Computed values

With DFT-r2SCAN, we obtain for InSb in Cmcm (+0.5% biaxial strain in the (010) plane) a d_max from Sb to its first coordination shell of 4.086 angstrom and an out-of-plane strain normal to (010) of -0.274 %.